- Cd4PbS5 in R3m: DFT-PBEsol (remark: without LO-TO splitting) ω$_{max}$(Γ) 300 cm⁻¹
- HfO$_4$Sn in I$\bar{4}$m2, ε$_{biax}$ = -0.8% in the (110) plane: vdW-DF3-opt2 E$_{strain}$ 1.005 meV/atom, average of the two in-plane principal stresses (tension taken as positive) -1.369 GPa
- La4Au2O in I4/mmm: MACE-MPA-0 (machine-learned potential) (remark: without LO-TO splitting) ω$_{max}$(Γ) 234 cm⁻¹
- AgAuH$_6$K$_2$ in I4/mmm: PET-MAD-S 1.6 (machine-learned potential) elastic-constant Debye temperature T$_D$ 278.1 K
- CsInSe$_2$ in I$\bar{4}$m2: SG4 elastic-constant Debye temperature T$_D$ 180.4 K
- Al2InGaPSb3 in Amm2: DFT-r2SCAN crystallographic density D$_x$ 4.650 g/cm³, ⟨d$_{NN}$⟩ 2.583 Å, cell parameter a 4.313 Å, b 8.632 Å, lattice parameter c 12.18 Å, mean separation ⟨d⟩ between indium and its 4 closest neighbors 2.732 Å
- Ge$_6$SiSn in P3m1: HISS computed direct band gap 0.290 eV
- MgCu2GeTe3Se in Cm: DFT-PBEsol V/N 26 Å³ per atom
- YAsO3 in R3m: DFT-r2SCAN wavenumber of the lowest-lying optical phonon at the Brillouin zone centre (negative if imaginary) 145.4 cm⁻¹, ε$_∞$ (isotropic average) 3.227, long-wavelength index of refraction (isotropic average) 1.796, extraordinary minus ordinary refractive index -0.080
- InTiZr$_2$ in P4/mmm: PBEsol+SOC density of states within about 0.2 eV of the Fermi energy 0.973 states/eV per atom, average Fermi velocity 2.816 10⁵ m/s
- SiGeO4 in P1: DFT-HSE06 computed bandgap 6.4 eV
- CaSbNO2 in Ima2: mBEEF hole effective mass m$_h$* harmonically averaged over directions 1.542 mₑ